{"compound": "wurtzite GaN", "space_group": "P63mc", "system": "vacancy of Ga next to interstitial H, charge 0, spin 1, about Cs symmetry, nucleus: Ga with 4 N at 1.93 to 1.95 Å, 1.93 Å from the atom with the most spin, mean of 2 alike, the lower in isotropic coupling's size of 2 such", "method": "HSE06", "quadrupole coupling eQVzz/h of ⁶⁹Ga [MHz]": 11.1, "field-gradient asymmetry η": 0.20, "net spin on the atom (in its Voronoi cell) [electrons]": -0.006, "net s spin on the atom (in its PAW sphere) [electrons]": -0.006, "net p spin on the atom (in its PAW sphere) [electrons]": -0.011, "net d spin on the atom (in its PAW sphere) [electrons]": 0.009}